Calculations on a substitutional Ni impurity at the Fe site (Ni_{Fe}) in iron palladium (space group #166) (1 of 16 replaced) with DFT-PBEsol yield a D(E) averaged from about 0.4 eV below to about 0.4 eV above E_F of 0.939 states/eV per atom, a degree of spin polarisation around E_F of -60.92 %, a total spin magnetic moment of the cell of 48.27 Bohr magnetons and a maximum site-projected spin moment of 2.880 Bohr magnetons. Calculations on Hf₂TiC₃ (space group #65) with r²SCAN+rVV10 yield a D(E) averaged from about 0.4 eV below to about 0.4 eV above E_F of 0.126 states/eV per atom. With DFT-PBEsol, we obtain for P substituting for Ge in SnGe (space group P63mc) (1 in 18) (remark: doubtful) a D(E) averaged from about 0.4 eV below to about 0.4 eV above E_F of 0.148 states/eV per atom. With PW91, we obtain for Mo substituting for Ti in HfTiC2 (space group Pmmn) (1 in 8) a D(E) averaged from about 0.4 eV below to about 0.4 eV above E_F of 0.227 states/eV per atom. Calculations on Nb₃WO₈ (space group #12) with DFT-PBE yield a D(E) averaged from about 0.4 eV below to about 0.4 eV above E_F of 0.447 states/eV per atom. Calculations on Ga substituting for Si (site 2 of 4) in CoPtNi2Si4 (space group Pm) (25% Ga) with DFT (r2SCAN) yield a D(E) averaged from about 0.4 eV below to about 0.4 eV above E_F of 0.334 states/eV per atom. Calculations on ordered Ta₀.₅Nb₀.₅N (space group #174) with DFT-PBEsol (remark: doubtful) yield a D(E) averaged from about 0.4 eV below to about 0.4 eV above E_F of 0.132 states/eV per atom. With DFT-PBEsol, we obtain for a substitutional C impurity at the N site (C_{N}) (site 1 of 3) in HfZrNbN₃ (space group #5) (1 of 15 replaced) a D(E) averaged from about 0.4 eV below to about 0.4 eV above E_F of 0.352 states/eV per atom. With DFT-PBE, we obtain for a neutral vacancy on the Si sublattice (V_{Si}) (site 2 of 4) in ordered Si₁.₅Ge₀.₅C (space group #25) (24 atoms per supercell) a D(E) averaged from about 0.4 eV below to about 0.4 eV above E_F of 0.184 states/eV per atom. With PBE+rVV10L, we obtain for HfTi2N3 (space group P-3m1) a D(E) averaged from about 0.4 eV below to about 0.4 eV above E_F of 0.363 states/eV per atom. With r²SCAN+SOC, we obtain for Ti₂PtNiSi₂ (space group #31) a D(E) averaged from about 0.4 eV below to about 0.4 eV above E_F of 0.429 states/eV per atom. Calculations on a neutral vacancy on the Al sublattice (V_{Al}) in ordered In₀.₅Al₀.₅As₀.₅Sb₀.₅ (space group #160) (28 atoms per supercell) with AM05 yield a D(E) averaged from about 0.4 eV below to about 0.4 eV above E_F of 0.391 states/eV per atom. With PBE+D3(BJ), we obtain for TaSnS₄ (space group #164) a D(E) averaged from about 0.4 eV below to about 0.4 eV above E_F of 0.276 states/eV per atom. Calculations on ordered Sn₁.₅Ge₁.₅C (space group #160) with DFT (LDA) yield a D(E) averaged from about 0.4 eV below to about 0.4 eV above E_F of 0.446 states/eV per atom and a maximum zone-centre phonon frequency ω_max of the modelled cell of 1088 1/cm. Calculations on Zr₂TaTiSi₈ (space group #8) with SCAN yield a D(E) averaged from about 0.4 eV below to about 0.4 eV above E_F of 0.329 states/eV per atom. With rev-vdW-DF2, we obtain for FeVTe₄ (space group #187) a D(E) averaged from about 0.4 eV below to about 0.4 eV above E_F of 0.670 states/eV per atom, a degree of spin polarisation around E_F of -21.31 % and a maximum site-projected spin moment of 1.648 Bohr magnetons. With DFT-PBEsol, we obtain for a substitutional B impurity at the C site (B_{C}) (next to 2 Mn and 4 Nb) in NbMnC (space group #30) (1 of 8 replaced) a D(E) averaged from about 0.4 eV below to about 0.4 eV above E_F of 0.719 states/eV per atom, a degree of spin polarisation around E_F of 15.26 %, a total spin magnetic moment of the cell of 9.89 Bohr magnetons and a maximum site-projected spin moment of 1.543 Bohr magnetons. Calculations on a neutral vacancy on the B sublattice (V_{B}) in hafnium diboride (space group #164) (54 atoms per supercell) with DFT (r2SCAN) yield a D(E) averaged from about 0.4 eV below to about 0.4 eV above E_F of 0.121 states/eV per atom. With DFT-PBE, we obtain for a substitutional P impurity at the Sb site (P_{Sb}) (next to 1 Cd and 3 Sn) in CdSnSb₂ (space group #160) (1 of 14 replaced) a D(E) averaged from about 0.4 eV below to about 0.4 eV above E_F of 0.292 states/eV per atom. With DFT-PBE, we obtain for Au₂PbP₂ (space group #63) a D(E) averaged from about 0.4 eV below to about 0.4 eV above E_F of 0.315 states/eV per atom. With DFT-PBE, we obtain for a substitutional Zr impurity at the Ti site (Zr_{Ti}) in TiMoAl₆ (space group #123) (-1.2% biaxial strain in the (001) plane, 1/4 doping) a D(E) averaged from about 0.4 eV below to about 0.4 eV above E_F of 0.338 states/eV per atom. With DFT-PBE, we obtain for a sheet of YCBr a D(E) averaged from about 0.4 eV below to about 0.4 eV above E_F of 0.257 states/eV per atom. Calculations on AuIn₂AgSn (space group #38) with DFT (LDA) (remark: doubtful) yield a D(E) averaged from about 0.4 eV below to about 0.4 eV above E_F of 0.384 states/eV per atom. With DFT-PBEsol, we obtain for ZnBi (space group #61) a D(E) averaged from about 0.4 eV below to about 0.4 eV above E_F of 0.142 states/eV per atom. With DFT-PBE, we obtain for a substitutional As impurity at the Si site (As_{Si}) in manganese disilicide (space group #140) (1 of 16 replaced) a D(E) averaged from about 0.4 eV below to about 0.4 eV above E_F of 0.699 states/eV per atom. With DFT (r2SCAN), we obtain for Bi substituting for Ta in TaSe2 (space group P63/mmc) (1 in 8) (remark: doubtful) a D(E) averaged from about 0.4 eV below to about 0.4 eV above E_F of 0.517 states/eV per atom. With DFT-PBE, we obtain for a neutral vacancy on the Mo sublattice (V_{Mo}) in MoAl₂ (space group #123) (biaxially strained by +0.75% in the (001) plane, cell of 48 atoms) a D(E) averaged from about 0.4 eV below to about 0.4 eV above E_F of 0.506 states/eV per atom. With DFT-PBE, we obtain for a neutral vacancy on the Ru sublattice (V_{Ru}) in ScRuP (space group #189) (27 atoms per supercell) a D(E) averaged from about 0.4 eV below to about 0.4 eV above E_F of 0.357 states/eV per atom. With optB88-vdW, we obtain for Cl substituting for C (site 1 of 4) in Ti3Ta2Nb3C4 (space group P3m1) (8.33% Cl) a D(E) averaged from about 0.4 eV below to about 0.4 eV above E_F of 0.637 states/eV per atom. Calculations on a substitutional O impurity at the N site (O_{N}) (next to 3 Hf, 2 Ti and 1 Zr) in ordered Hf₀.₅Zr₀.₂₅Ti₀.₂₅N (space group #10) (25% O-doped) with SCAN yield a D(E) averaged from about 0.4 eV below to about 0.4 eV above E_F of 0.337 states/eV per atom. With DFT (r2SCAN), we obtain for a substitutional Ga impurity at the Co site (Ga_{Co}) in Co₃PdSi₄ (space group #146) (1 of 12 replaced) a D(E) averaged from about 0.4 eV below to about 0.4 eV above E_F of 0.361 states/eV per atom. With WC, we obtain for Hf substituting for Ti (15-fold site) in Ti7Nb3Si6 (space group P-62m) (1 in 14) a D(E) averaged from about 0.4 eV below to about 0.4 eV above E_F of 0.802 states/eV per atom.